We ran ωB97X-D3(BJ) on the gas-phase protolysis Ti(N(CH3)2)3Cp + HCOOH → Ti(N(CH3)2)3(HCOO) + CpH and found that its Ti-O distance (new bond in the first product) is 2.14 Å, its Ti-O Mayer bond order (new bond in the first product) is 0.92, its Hirshfeld charge on the Ti in the first product is 0.50 e, its H-C distance (new bond in the second product) is 1.11 Å and its H-C Mayer bond order (new bond in the second product) is 0.92.